Calculated properties

| Crystal | System | Method | Remark | Tensile surface stress along the 2.96 Å in-plane lattice vector (compression negative) [N/m] | Surface stress f_⊥ (perpendicular to the 2.96 Å cell edge, positive for tension) [N/m] | Magnitude of the surface shear stress along the 2.96 Å cell edge [N/m] |
|---|---|---|---|---|---|---|
| a free-standing (110) film of 16 cation layers cut from rock salt (Fm-3m) MgO | bare | r²SCAN+rVV10 | not checked against measurements | -4.75 | 6.95 | 0.00 |